hybrid DFT (HSE06) run on niobium triiodide in C2/m finished: calculated band gap = 1.0 eV
hybrid DFT (HSE06) run on RhGe3AsP2 in Cm finished: calculated band gap = 1.1 eV
hybrid DFT (HSE06) run on CuZn2GaSe4 (copper zinc gallium selenide) in Pmn21 finished: calculated band gap = 1.9 eV
HSEsol run on Cu2ZnHfTe4 in P-42m finished: calculated band gap = 2.1 eV